rev-vdW-DF2 predicts that Ti(N(CH3)2)Cl2 adsorbed on Al-terminated γ-TiAl(110) has a d_max(Ti-Cl) within the adsorbate of 2.38 Å.